Crystal & Symmetry & System & Theory & Result \\
\hline
ZnInGe$_{3}$ & #8 & - & r2SCAN & lowest ω$_{opt}$(Γ) (< 0 if imaginary) 22.48 1/cm \\
MgCdZn$_{2}$O$_{4}$ & #65 & shear strain of +2.25% between the [010] and [001] directions & SevenNet-0 (machine-learned potential) & lowest ω$_{opt}$(Γ) (< 0 if imaginary) 24.87 1/cm \\
BeHg$_{2}$ZnS$_{4}$ & #156 & - & PBEsol & lowest ω$_{opt}$(Γ) (< 0 if imaginary) 18.24 1/cm \\
InAl$_{3}$AsSb$_{3}$ & #160 & - & PET-OMAD-S (machine-learned potential) & lowest ω$_{opt}$(Γ) (< 0 if imaginary) 30.40 1/cm \\
Ca4AsSeSCl & I-4m2 & +1% uniaxial strain along [100], other dimensions held & PBEsol & lowest ω$_{opt}$(Γ) (< 0 if imaginary) 89.00 1/cm \\
Nb$_{2}$MoCo & #123 & - & HSE06 & lowest ω$_{opt}$(Γ) (< 0 if imaginary) 121.0 1/cm \\
AcSBr & P4/nmm & +2.4% uniaxial strain along [001] & PBEsol & lowest ω$_{opt}$(Γ) (< 0 if imaginary) 60.70 1/cm; mean electronic dielectric constant ε$_{∞}$ 4.978; n$_{∞}$ (orientational average) 2.231; optical birefringence (extraordinary minus ordinary) -0.088 \\
HgPb3S3Se & Pmmm & - & r2SCAN & lowest ω$_{opt}$(Γ) (< 0 if imaginary) -44.46 1/cm \\